Calculated properties

compound, theory, remark, Ti Hirshfeld charge (product) [e], Ge Hirshfeld charge (product) [e]
formation of Ti(GeH₂Br)Br₃ from TiBr₄ and GeH₂ via gas-phase insertion, ωB97X-D3(BJ), the bond is only partly broken in the product, 0.21, 0.24